Simulation summary

When the (001) face of ordered K$_{0.5}$Na$_{0.5}$RuO$_{3}$ in C2/c (3.4 Å film) is calculated with DFT (PBEsol) (remark: not the ground state), the calculated smallest direct gap is 0.535 eV.
When the SnAg2BeTe4 (100) surface in I-42m, No. 121 (6.1 Å thick film) is calculated with HSE06 hybrid DFT, the calculated smallest direct gap is 1.335 eV.